First-principles data

Compound	Symmetry	Case	Method	Remark	Result
4H-silicon carbide	-	nearest-neighbor Ge_Si–Vac_C pair, 4H polytype, charge 0, on the C site with 4 Si at 1.89 Å and the Si site with 4 C at 1.89 to 1.90 Å, atom: Ge with 3 C at 1.96 to 2.10 Å, part of the defect	HSE06 ΔSCF on r2SCAN geometries	such values missed their lab check	Ge 2p BE shift referenced to the germanium-on-silicon defect with charge 0 -0.43 eV
hafnon (hafnium silicate)	-	Sc_Hf, spin-1/2 center with charge 0 and roughly C1 symmetry	r2SCAN on HSE06 geometries	a lower, rearranged state exists	sum of Hf atomic spin populations -0.02 electrons; sum of O atomic spin populations 1.04 electrons; sum of Sc atomic spin populations 0.00 electrons; sum of Si atomic spin populations -0.02 electrons
hexagonal hafnium diboride (HfB2)	P6/mmm, hexagonal	F diffusing interstitially, along the fastest axis, parallel to the (001) plane, HF and H2 partial pressures of 1 bar each, dilute-solution approximation, compound formation neglected	PBEsol + harmonic transition-state theory on rescaled r2SCAN geometries and vibrations	not checked against measurements	log10 permeability in atoms/(m·s) at 100 °C -82.7; log10 permeability in atoms/(m·s) at 400 °C -38.0; log10 permeability in atoms/(m·s) at 800 °C -17.1
SiO2 on 4H-SiC(0001) and (000-1) (model 3)	-	Si atom (bonded to 4 C at 1.85 to 1.90 Å; 3.6 Å from the defect's centre; 5.8 Å into the 4H-SiC from the interface at the Si face (0001) of 4H-SiC) at interstitial H (charge -1; 7.0 Å into the 4H-SiC from the interface at the C face (000-1) of 4H-SiC) in a stack	r2SCAN ΔSCF on HSE06 geometries	atoms' shifts narrowly missed their lab check; one small model of the interface; the frozen core made Si's shifts 12% too large in test molecules	Si 2p CLS vs. the mean BE inside defect-free 4H-SiC -0.43 eV
bare Al(100) following bromine adsorption, 9.4 × 10¹⁴ cm⁻² Br added	-	reaction Br(g) → Br(surface), A = 1.27 nm² per surface cell	r2SCAN+rVV10	this method missed its lab check; a rebuilt layer, which a real surface needn't reach	average ΔE of reaction over the coverage range from zero to the present coverage -3.15 eV
CuAu-type InGaAs2	-	nearest-neighbor Be_Ga–Vac_As pair, In and Ga in alternate (001) planes (the real alloy is mostly random), charge +2, atom: As with 1 Be at 2.21 Å, 1 Ga at 2.48 Å and 2 In at 2.62 Å, 2.2 Å from the defect	PBEsol ΔSCF on r2SCAN geometries	such values missed their lab check; one k-point can split like atoms by about 0.3 eV	As 3d BE shift vs. pristine crystal 0.19 eV
SiO2 (amorphous, OH coverage 4.1 nm⁻²)	-	reaction O-H* + O-Y(MeCp)2* → (O)2Y(MeCp)* + MeCpH (later ligand exchange; following O-H* + Y(MeCp)3 → O-Y(MeCp)2* + MeCpH; the grafted Y is bonded to one O and one OH of the surface), lateral cell size 1.45 nm²	r2SCAN+rVV10	this method missed its lab check on barriers; one patch of a glass that a learned potential made; the path ends above the lowest product, and the step's own rise may be far lower	largest energy rise from any state to any later state along the reaction coordinate, including product desorption 1.94 eV
indium gallium oxide (amorphous, 1 In per 5 Ga)	-	Ga atom (bonded to 5 O; 3.88 Å from the defect) at interstitial H (charge +1; as a hydroxyl; nearest metals Ga at 2.2 Å, Ga at 2.5 Å, In at 2.6 Å, Ga at 2.8 Å and Ga at 3.0 Å)	LAK on r2SCAN geometries	such values missed their lab check; a learned potential made the glass	⁷¹Ga quadrupolar coupling constant C_Q 24.9 MHz
decomposition of surface-bound SiF2(CH3)2 to surface-bound SiF(CH3)2 and fluorine adatom on Pt(111)	-	-	rev-vdW-DF2	-	transition-state Si–F bond length for the bond being broken 1.84 Å; ν_imag of the transition state (magnitude, slab frozen) 60 cm^-1; Bader charge on the adsorbate in the transition state (net) -0.08 e; E_ZPE(TS) − E_ZPE(IS) -0.03 eV
Nb(110) clean surface	-	reaction NH3 → NH2* + H* (dissociative adsorption), lateral cell area of 1.23 nm²	r2SCAN+rVV10	not checked against measurements	adsorption energy of the reactant before it reacts (negative values mean binding) -1.10 eV; energy change on going from the separated reactants to the product -2.58 eV
reaction of the OH⁻ anion with SiH2(GeH3)–GeH3 (model compound for SiGe) that cleaves the Si–Ge linkage in water	-	microsolvated with 1 extra H2O, 1 mol·L⁻¹ etchant, associative (via adduct)	PBE0-D3(BJ)/SMD//B3LYP-D4	this method missed its lab check; the change with temperature is unreliable; with so few waters the barrier may be far off; ωB97M-V's barriers for Ge and SiGe are far above those from measured etch rates	log₁₀(k_TST/s⁻¹) per bond (80 °C, [etchant] = 1 M) 5.3
diamond cubic silicon	-	nearest-neighbor Sn_Si–Cu_i pair, charge 0, spin 1/2, about C2v symmetry, nucleus: Si with 4 Si at 2.36 Å, 4.71 Å from the atom with the most spin, mean of 2 alike	DFT-HSE06	probably depends on the cell's size; the isotropic part lacks core polarization	A_iso(²⁹Si) -29.0 MHz; A_dip(²⁹Si) (A∥ = A_iso + 2A_dip) -0.37 MHz
HfZrO4	Pc	Al on Zr's site next to W on Hf's site, polar orthorhombic phase, Hf and Zr in alternate (001) planes, charge -3, spin 1, about C1 symmetry, nucleus: Hf with 7 O at 2.07 to 2.22 Å, 3.31 Å from the atom with the most spin	PBEsol on HSE06 geometries	hardly checked against measurements for such a metal; the isotropic part lacks core polarization	¹⁷⁷Hf isotropic hyperfine parameter a_iso 7.39 MHz; ¹⁷⁷Hf dipolar HFC A_dip (A∥ = A_iso + 2A_dip) 0.51 MHz
aqueous cleavage of the Si-N bond of Si(OSi(OH)3)(OH)2-NHSiH3 (a cluster model of nitride with silica on it) by H2F3⁻	-	microsolvated by 3 extra waters, 1 mol/L etchant, associative route	LC-ωPBE-D3(BJ)/SMD//B3LYP-D4	this method missed its lab check; the change with temperature is unreliable; ωB97M-V's Si-N barriers are far below those from measured etch rates	log₁₀(k_TST/s⁻¹) per bond (80 °C, [etchant] = 1 M) 4.7
gaseous SiMe3(OCH2CF3)	-	name: trimethyl(2,2,2-trifluoroethoxy)silane	G0W0@ωB97X-D3(BJ)//ωB97X-D3(BJ)	-	binding energy of occupied level 1, counted from the highest, with levels of like energy grouped 10.6 eV; binding energy of occupied level 2, counted from the highest, with levels of like energy grouped 11.0 eV; binding energy of occupied level 3, counted from the highest, with levels of like energy grouped 12.1 eV; binding energy of occupied level 4, counted from the highest, with levels of like energy grouped 12.1 eV; binding energy of occupied level 5, counted from the highest, with levels of like energy grouped 13.9 eV; binding energy of occupied level 6, counted from the highest, with levels of like energy grouped 14.0 eV
step TiI4* + SiI3* → TiI3* + SiI4* on the Si/Ti-terminated (131) facet of C54-TiSi2 (axes a < b < c)	-	-	RPBE//rev-vdW-DF2	only an estimate, as no saddle converged; a reactant or product has no intact minimum	E_act vs. separately adsorbed reactants 1.21 eV
orthorhombic antimony triselenide	-	Pd_i	r2SCAN+rVV10 with HSE06 band edges	a lower state may be missing; less sure for a partly filled d or f shell	(+2/0) level relative to the valence band maximum 0.58 eV; (+2/0) level's depth below the conduction band minimum 0.83 eV; (0/-2) level relative to the valence band maximum 0.95 eV; (0/-2) level's depth below the conduction band minimum 0.46 eV
Ru(PhEt)(chd) adsorbed on Ru(10-15) precovered with 5.9 NH per nm²	-	1.69 nm² cell, PhEt: ethylbenzene, chd: 1,3-cyclohexadiene	RPBE//rev-vdW-DF2	the same calculation in rev-vdW-DF2 missed its lab check on clean surfaces; a bond is so stretched that an adsorbate may be little more than its pieces; the layer rearranges into a higher form than its reference, and a lower one may exist; an adsorbate's ring lies on the surface, and has nearly left its metal; it may split as it lands; the search may have missed a lower arrangement of the layer	ΔE_ads (negative for stable adsorption) 0.67 eV
Ta2O5 (amorphous, 4.7 surface OH per nm²)	-	Al atom (in CH3Al; bonded to C, and to 3 O of the surface) of the adsorbed product of the step O-H* + O-AlMe2* → (O)2AlMe* + CH4 (earlier: AlMe3 monomer binds at O-H and loses Me as CH4), at a coverage of 0.79/nm²	HSE06 ΔSCF on r2SCAN+rVV10 geometries	not checked against measurements; one small patch, and a learned potential made the glass; the surface is metastable, as it has a lower form; the product may have lower forms	Al 2p3/2 chemical shift referenced to Al bonded to 3 C in trimethylaluminum (TMA) vapor -0.82 eV
polar Pca2₁ HfO2 with anion-site N at 3.12% and charge-compensating O vacancies at 1.56% of the O sites	-	(111) film strained +2% biaxially, Hf32O61N2 model cell, polarization reversed uniformly by way of the tetragonal structure	r2SCAN+rVV10	not checked against measurements; the tetragonal structure is distorted	transition-state energy for polarization switching, relative to the initial polar state 51.6 meV per formula unit; end-point energy difference of the switching path (final minus initial) at fixed dopant arrangement -0.1 meV per formula unit; half the switched polarization along c 45.2 μC/cm²; out-of-plane component of the spontaneous polarization (Ps) 25.7 μC/cm²
fluorinated wurtzite ZnO (10-10) surface with an F coverage of 11.9 nm⁻²	-	ligand transfer F* + Al(NMe2)3 → NMe2* + AlF(NMe2)2, which hands NMe2 to a top Zn atom (originally bonded to 4 F and 1 O), A = 1.34 nm² per surface cell	HSE06-D3(BJ)//r2SCAN+rVV10	not checked against measurements; the surface is metastable, as it has a lower form	ΔEr from isolated reactants to desorbed products -1.08 eV; reaction energy ΔE = E(separated products) − E(separated reactants), lowest-energy surface structure found -1.05 eV
HfO2:(Al,W) in the polar Pca2₁ phase, on 6.25% and 3.12% of cation sites respectively	-	fully relaxed, single Hf29Al2WO64 SQS	DFT-r2SCAN	not checked against measurements	unit-cell parameter a 5.262 Å; cell length b 4.996 Å; c lattice parameter 5.039 Å
rocksalt Al0.67Sc0.33N co-doped with 2.08% Zn on the cation sublattice and 2.08% O on the anion sublattice	-	fully relaxed, single Al31Sc16ZnN47O SQS	r2SCAN+rVV10	-	ECN(Al) 5.8; average first-shell bond length of Al 2.065 Å; ECN(Sc) 5.9; average first-shell bond length of Sc 2.162 Å; ECN(Zn) 5.4; average first-shell bond length of Zn 2.140 Å
RhAl	Pm-3m	in tension along [100], other stresses relaxed	RPBE	the same calculation in r2SCAN missed its lab check; in r2SCAN an instability sets in before the peak	ideal tensile strength (ITS, first local maximum in true stress) 38.3 GPa